Simulation summary

* o-MnTmO3(001), 5.2 Å slab: PBEsol (remark: doubtful: the result may have an error that comes from the set-up or the analysis) maximum local spin moment 2.735 μ_B
* tetragonal ordered BiOCl0.5Br0.5 (space group P4mm, #99): WC computed band gap 2.3 eV